Simulation summary

Compound; Case; Functional; Remark; Depth of the projectile (at 0.1 fs) [Å]; Depth of the projectile (at 1 fs) [Å]; Depth of the projectile (at 2 fs) [Å]; Depth of the projectile (at 2.9 fs) [Å]; Depth of the projectile (at 3.8 fs) [Å]; Depth of the projectile (at 4.8 fs) [Å]
initially clean buckled-dimer Si(100)-p(2×2) with 13.5 F atoms added per nm²; one impact of a neutral 25 eV H atom, incident along the normal, on a line that passes 0.72 Å from F 1.0 Å above the top and 1.81 Å from Si 0.2 Å below the top, slab at 0 K, depths below the host's highest atom, negative above it; r2SCAN molecular dynamics; "the slab is thin for this impact; one trajectory, not a mean"; -3.74; -3.11; -2.48; -1.85; -1.23; -0.62